We ran DFT-r2SCAN on intermetallic V₂Sn (I4/mmm, No. 139) and found that its phonon-limited resistivity at 300 K is 25.9 μΩ cm.